{"formula": "unpassivated β-Si₃N₄ (0001) surface", "case": "etch step CH3F(g) → CH3 (on 1 N) + F (on 1 Si) (CH3F breaking its C-F bond), periodic slab with a lateral area of 1.50 nm²", "xc": "r²SCAN+rVV10", "remark": "the surface is metastable, as it has a lower form", "vibrational zero-point correction to ΔE‡ with respect to the pre-reaction adsorption complex [eV]": -0.09, "vibrational zero-point correction to the saddle-point energy relative to the infinitely separated reactants [eV]": -0.02, "ZPE correction to E_ads (before reaction) [eV]": 0.07, "zero-point vibrational energy (ZPVE) contribution to the reaction energy from isolated reactants to product [eV]": 0.06}
{"formula": "amorphous TiO₂ surface bearing 4.1 OH groups per nm²", "case": "reaction C5H7O2* + H2 → Hacac + H* at a full inhibitor layer of acetylacetone (enol) (bound by Hacac + OH* → C5H7O2* + H2O; 2.0 per nm²), surface cell area 1.46 nm², p = 10 Pa", "xc": "transition-state theory on ωB97M-V//r²SCAN+rVV10", "remark": "r2SCAN+rVV10 missed its lab check on layers' densities and losses; one patch of a glass that a learned potential made; the loss may only thin the layer", "common logarithm of the net per-site reaction rate in s⁻¹ at 150 °C, competition from other reactions ignored": -18.1, "common logarithm of the net per-site reaction rate in s⁻¹ at 250 °C, competition from other reactions ignored": -13.7, "common logarithm of the net per-site reaction rate in s⁻¹ at 350 °C, competition from other reactions ignored": -11.0, "common logarithm of the net per-site reaction rate in s⁻¹ at 450 °C, competition from other reactions ignored": -9.0}
{"formula": "an adlayer of vtms on Al-terminated θ-CuAl2(001)", "case": "1.83 nm² cell, vtms: vinyltrimethylsilane, SiC5H12", "xc": "rev-vdW-DF2", "Δq_Bader per adsorbate (mean, negative for electron gain) at 2.2 nm⁻² [e]": -1.39, "Φ(θ = 2.7 nm⁻²) [eV]": 3.92}
{"formula": "the gas-phase reaction [InCl2Br]2 → 2 InCl2Br", "xc": "a collision-limit estimate on ωB97M(2)//PBE0-D3(BJ)", "remark": "not checked against measurements", "upper-limit estimate of log10(k∞ / s⁻¹) at T = 200 °C": 5.1, "upper-limit estimate of log10(k∞ / s⁻¹) at T = 300 °C": 7.6, "upper-limit estimate of log10(k∞ / s⁻¹) at T = 400 °C": 9.3}
{"formula": "cubic aluminum phosphide", "case": "titanium substituting for aluminum (TiAl)", "xc": "r2SCAN meta-GGA", "QTAIM charge of the Ti atom with the defect in the +1 charge state [e]": 1.65, "QTAIM charge of the Ti atom with the defect in the 0 charge state [e]": 1.53, "QTAIM charge of the Ti atom with the defect in the -1 charge state [e]": 1.34}
{"formula": "OSG (SiCOH) with one methyl group per Si atom (modeled as Si₂₂C₂₂O₃₃H₆₆)", "case": "reaction Si-O + H2 → Si-H + H-O of one molecule with one Si-O bond, one bond chosen as representative, 1.63 Å long, coordination 3 O + 1 C at the attacked Si and 2 Si at the leaving O, angle at that O 148°", "xc": "r²SCAN+rVV10", "remark": "this method missed its lab check on reaction energies; the glass is a bond-switching model", "G(products) − G(reactants) at 25 °C with each gas at 1 bar [eV]": 1.82, "G(products) − G(reactants) at 400 °C with each gas at 1 bar [eV]": 2.29, "G(products) − G(reactants) at 900 °C with each gas at 1 bar [eV]": 2.91}
{"formula": "oxidative-addition intermediate in the homogeneous gas reaction between Pt(CH₃)₂ and Si₂H₆ that produces Pt(SiH₃)₂(CH₃)₂", "case": "S = 0, new bonds formed and old bonds not yet broken", "xc": "PBE0-D3(BJ)//ωB97X-D3(BJ)", "remark": "not checked against measurements", "ΔH_298 with respect to the isolated reactants [kJ/mol]": -148.6}
{"formula": "Cl ligand transfer (C5H5)TiCl3(a) + Al(CH₃)₂Cl(a) → (C5H5)TiCl2(a) + Al(CH₃)₂Cl₂(a) on the (110) face of Al₃Ti terminated by aluminum", "xc": "harmonic transition-state theory on rev-vdW-DF2", "remark": "this method missed its lab check on barriers; an adsorbate has partly split; only an estimate, as no saddle converged", "log₁₀(k1/s⁻¹), forward step, per site with θ = 1 for each adsorbed reactant, T = 200 °C": 11.6, "log₁₀(k1/s⁻¹), forward step, per site with θ = 1 for each adsorbed reactant, T = 300 °C": 11.4, "log₁₀(k1/s⁻¹), forward step, per site with θ = 1 for each adsorbed reactant, T = 400 °C": 11.3}
{"formula": "gaseous SiCl(SH)", "case": "name: chloro(sulfanyl)silicon", "xc": "ωB97X-D3(BJ)", "harmonic vibrational wavenumber (mode 1 of 6, in increasing order) [cm-1]": 189, "harmonic vibrational wavenumber (mode 2 of 6, in increasing order) [cm-1]": 410, "harmonic vibrational wavenumber (mode 3 of 6, in increasing order) [cm-1]": 520, "harmonic vibrational wavenumber (mode 4 of 6, in increasing order) [cm-1]": 533, "harmonic vibrational wavenumber (mode 5 of 6, in increasing order) [cm-1]": 777, "harmonic vibrational wavenumber (mode 6 of 6, in increasing order) [cm-1]": 2739}
{"formula": "Ru(0001) (clean surface)", "case": "C atom (in CH3O2S; bonded to 3 H and S) of reacted MeSO3H (split into CH3O2S (on Ru) and OH (on Ru)), coverage 0.99 × 10¹⁴ cm⁻²", "xc": "RPBE ΔSCF on r²SCAN+rVV10 geometries", "remark": "its lab check passed, but had no case like this; other products may be lower", "C 1s binding energy (referenced to the Fermi level, calibrated to one measured line) [eV]": 285.20}
{"formula": "TiAl", "sg": "P4/mmm", "case": "free-standing 0.78 nm diameter [001] nanowire, indices of the four-atom cell, 12 atoms per repeat, as Al6Ti6", "xc": "r2SCAN meta-GGA", "fraction of bulk bonds broken in the ideal cut (bond cutoff 3.37 Å) [%]": 36, "fraction of undercoordinated atoms in the ideal bulk-cut structure [%]": 100}
{"formula": "N in place of one Ti atom 1.0 Å below the Si-terminated C49-TiSi2(021) surface", "case": "axes a < c < b, N relaxes off the site", "xc": "RPBE on rescaled rev-vdW-DF2 geometries", "remark": "the same calculation in rev-vdW-DF2 missed its lab check on pure metals; the real surface would probably be partly covered by its own adatoms; metastable, as a structure with a displaced host atom lies lower", "substitution energy of N for Ti (N referenced to gas-phase NH₃ minus 3/2 H₂, Ti to solid Ti) [eV]": 2.73, "energy of the impurity at this site relative to the same kind of site 4.5 Å deep (negative means more stable here) [eV]": -1.35}
{"formula": "amorphous InGaZnO4 of low density (5.24 g/cm³)", "case": "Ga atom (with a share of the trapped electrons; neighbours O at 1.84, 2.00 and 2.08 Å; nearest metal Zn at 2.75 Å; 1.44 Å from the defect) at an O vacancy (charge 0; the missing O was bonded to 1 Ga and 2 Zn; nearest metals Ga at 1.4 Å, Zn at 1.6 Å, Zn at 2.4 Å, Zn at 3.2 Å and In at 3.5 Å)", "xc": "LAK ΔSCF on r²SCAN geometries", "remark": "not checked against measurements; a learned potential made the glass", "Ga 2p core-level binding energy shift relative to the Ga average in the defect-free film [eV]": -0.17}
{"formula": "an extra Ga atom in amorphous Si4O5N2", "case": "charge +2, Fermi level at mid-gap, mean over cells' lowest sites", "xc": "DD-PBE0 on r²SCAN geometries", "remark": "not checked against measurements; a learned potential made the glass; charge or spin leaves the guest in some cells", "incorporation energy relative to an isolated Ga atom [eV]": -0.22}
{"formula": "gaseous IrO2(OH)2", "case": "name: dihydroxodioxoiridium", "xc": "PBE0-D3(BJ)//ωB97X-D3(BJ)", "remark": "not checked against measurements", "first vertical ionization energy [eV]": 9.67, "adiabatic ionisation potential (AIP) [eV]": 9.41, "vertical electron affinity (VEA) [eV]": 1.85, "electron affinity (adiabatic) [eV]": 2.81}
{"formula": "fluorinated alpha-Al₂O₃(0001), 15.3 F/nm²", "case": "reaction Al(acnac)* + F* + Hacnac(g) → Al(acnac)2* + HF(g) (acnac = 4-iminopent-2-en-2-olate) at a top Al atom (originally bonded to 3 O and 3 F), lateral cell area of 1.37 nm²", "xc": "rev-vdW-DF2//r²SCAN+rVV10", "remark": "not checked against measurements; a state may be metastable; crowded by its periodic images", "reaction energy of the ligand uptake step [eV]": -0.04}
{"formula": "wurtzite ZnO with Ca on 33.3% of the cation sites", "case": "stress-free, one quasi-random Zn32Ca16O48 cell, single domain", "xc": "r2SCAN meta-GGA", "remark": "not checked against measurements", "elastic stiffness constant C11 [GPa]": 161, "elastic stiffness constant C12 [GPa]": 109, "elastic stiffness constant C13 [GPa]": 98, "elastic stiffness constant C33 [GPa]": 121, "elastic stiffness constant C44 [GPa]": 35}
{"formula": "fluorosilicate glass (SiOF) with 7% F (modelled as Si36F8O68)", "case": "one Kr atom, at one cell's lowest site, centred 3.07 Å from the nearest atom of the undisturbed glass, closest contact Kr to F 3.13 Å", "xc": "r²SCAN on r²SCAN+rVV10 geometries", "remark": "not checked against measurements; the glass is a bond-switching model", "E_sol (vs. free gas, < 0 if bound) [eV]": -0.06}
{"formula": "the reaction HCO* → CH* + O* on Ir(111) precovered with 5.8 CH per nm²", "case": "1.03 nm² cell", "xc": "optB88-vdW//rev-vdW-DF2", "remark": "not checked against measurements", "reaction energy for separately adsorbed reactants and products [eV]": 0.38}
{"formula": "CH₂CHC(O)CHCHCCH(a) → CHCHC(O)CHCHCCH(a) + H(a) on the Mo(110) facet", "xc": "RPBE//rev-vdW-DF2", "remark": "not checked against measurements", "reaction energy for separately adsorbed reactants and products [eV]": -0.57}
{"formula": "amorphous phase of In-Ga-Zn-O with 1:3:6 cation stoichiometry", "case": "H atom (neighbours Ga at 1.69 Å (which has 3 O), Zn at 1.73 Å (2 O); nearest O at 2.72 and 2.74 Å) at an O vacancy holding one H (charge 0; as H on metal; the missing O was bonded to 1 Ga and 3 Zn; nearest metals Zn at 1.8 Å, Ga at 1.9 Å, Zn at 2.2 Å, Zn at 2.7 Å and Zn at 3.5 Å)", "xc": "HSE06 on r²SCAN geometries", "remark": "not checked against measurements; a learned potential made the glass; it may ionize in a larger cell; this form is never the stable one in HSE06", "¹H isotropic hyperfine coupling constant [MHz]": 57.2, "¹H hyperfine coupling tensor principal component (smallest in magnitude) [MHz]": 50.0, "intermediate-magnitude principal value of the ¹H hyperfine tensor [MHz]": 50.7, "largest-magnitude principal value of the ¹H hyperfine tensor [MHz]": 70.9}
{"formula": "tetragonal HfGeTe", "sg": "P4/nmm", "case": "crystal structure from r2SCAN", "xc": "PBEsol + Boltzmann transport with a constant mean free path", "remark": "not checked against measurements", "Δρ⊥/ρ0 (orbital, averaged over three axes, Bλ = 100 T·nm) [%]": 3.2, "Δρ⊥/ρ0 (orbital, averaged over three axes, Bλ = 1000 T·nm) [%]": 100, "orbital magnetoresistance with field parallel to current (average of three axes, B times mean free path = 100 T nm) [%]": 2.9, "orbital magnetoresistance with field parallel to current (average of three axes, B times mean free path = 1000 T nm) [%]": 63}
{"formula": "clean TiN(100)", "case": "trimethylamine adsorbed, lateral cell area: 1.16 nm²", "xc": "transition-state theory on rev-vdW-DF2//r²SCAN+rVV10", "remark": "not checked against measurements", "Arrhenius activation energy of molecular desorption at 250 °C [eV]": 0.85, "log10 of the rate coefficient for molecular desorption in s⁻¹ at 150 °C": 6.8, "log10 of the rate coefficient for molecular desorption in s⁻¹ at 250 °C": 8.7, "log10 of the rate coefficient for molecular desorption in s⁻¹ at 350 °C": 10.0, "log10 of the rate coefficient for molecular desorption in s⁻¹ at 450 °C": 10.9}
{"formula": "bcc Mo(110) under a thin melt-quenched SiO2 layer", "case": "layer of 40 atoms per nm², mean of 2 samples, 112 Å² surface cell", "xc": "r²SCAN + Boltzmann transport", "remark": "this method missed its lab check; a learned potential made the layer", "diffuse scattering fraction 1 - p (0 for specular scattering)": 0.717, "(ρ_film − ρ0)·t/2 for a thick film with two identical surfaces, averaged over current directions [μΩ cm nm]": 7.55, "(ρ − ρ_bulk)·d per surface of a thick film, current parallel to [001] [μΩ cm nm]": 8.94, "(ρ − ρ_bulk)·d per surface of a thick film, current parallel to [1-10] [μΩ cm nm]": 6.16}